Computed values

formula, space group, case, functional, E_vac − E_F [eV]
Nb3Al2C, P4132, "(001) surface, 7.1 Å film", r2SCAN+rVV10, 3.98